{"compound": "manganese hafnium nitride (Mn2HfN3)", "space_group": "C2/m", "method": "r2SCAN", "heat of formation [eV atom⁻¹]": -1.01}
{"compound": "Al12MnVW4Zn6", "space_group": "Pm", "method": "vdW-DF-cx", "heat of formation [eV atom⁻¹]": -0.12}
{"compound": "GaInO6Te", "space_group": "P-31c", "method": "HSEsol", "heat of formation [eV atom⁻¹]": -1.55}
{"compound": "LiCaYMg3N4", "space_group": "P1", "method": "r²SCAN+rVV10", "heat of formation [eV atom⁻¹]": -1.12}
{"compound": "GeMg2P4Si", "space_group": "I-4", "method": "r²SCAN+rVV10", "heat of formation [eV atom⁻¹]": -0.46}
{"compound": "aluminum chromium oxide (AlCrO3)", "space_group": "R32", "method": "r2SCAN", "heat of formation [eV atom⁻¹]": -2.85}
{"compound": "nickel iridium silicide (NiIrSi2)", "space_group": "Pmn21", "method": "r²SCAN+rVV10", "heat of formation [eV atom⁻¹]": -0.64}
{"compound": "Zr3Si2", "space_group": "P4/mbm", "method": "LDA", "heat of formation [eV atom⁻¹]": -0.95, "measured": "formation enthalpy = -92 kcal/mol (tetragonal)"}
{"compound": "nickel zinc telluride (Ni7Zn4Te2)", "space_group": "P4mm", "method": "r2SCAN", "heat of formation [eV atom⁻¹]": -0.18}
{"compound": "strontium vanadium oxide (Sr5V3O13)", "space_group": "P-6", "method": "r²SCAN+U", "heat of formation [eV atom⁻¹]": -2.99}
{"compound": "zirconium telluride (Zr25Te48)", "space_group": "P-31m", "method": "r2SCAN", "heat of formation [eV atom⁻¹]": -1.07}
{"compound": "Al4GeP3", "space_group": "P-4m2", "method": "PBEsol", "heat of formation [eV atom⁻¹]": -0.36}
{"compound": "I3NbO", "space_group": "C2", "method": "r²SCAN+rVV10", "heat of formation [eV atom⁻¹]": -1.21}
{"compound": "F6LiNaRbTl", "space_group": "P21", "method": "r2SCAN", "heat of formation [eV atom⁻¹]": -2.62}
{"compound": "aluminum rhodium fluoride (AlRhF6)", "space_group": "R-3", "method": "r2SCAN", "heat of formation [eV atom⁻¹]": -2.80}
{"compound": "B2Cu2O5", "space_group": "P-1", "method": "r²SCAN+U+rVV10", "heat of formation [eV atom⁻¹]": -1.78}
{"compound": "SrLa3Al2Ir2O12", "space_group": "P1", "method": "r2SCAN", "heat of formation [eV atom⁻¹]": -2.80}
{"compound": "TaNbSi4", "space_group": "P6422", "method": "r2SCAN", "heat of formation [eV atom⁻¹]": -0.50}
{"compound": "Rb-K-Pt compound RbK2Pt8", "space_group": "P63/mmc", "method": "r2SCAN", "heat of formation [eV atom⁻¹]": -0.14}
{"compound": "calcium indium tin nitride (CaIn2SnN4)", "space_group": "Pmn21", "method": "r²SCAN+rVV10", "heat of formation [eV atom⁻¹]": -0.39}
{"compound": "AsGe8Sn", "space_group": "P-3m1", "method": "r²SCAN+rVV10", "heat of formation [eV atom⁻¹]": 0.01}
{"compound": "Cu3KNi3O28P8Sc", "space_group": "P2", "method": "r²SCAN+U", "heat of formation [eV atom⁻¹]": -2.21}
{"compound": "Cs6OTe", "space_group": "R-3m", "method": "r²SCAN+rVV10", "heat of formation [eV atom⁻¹]": -0.93}
{"compound": "Pb3Ti2SnO12", "space_group": "P-1", "method": "r²SCAN+rVV10", "heat of formation [eV atom⁻¹]": -1.96}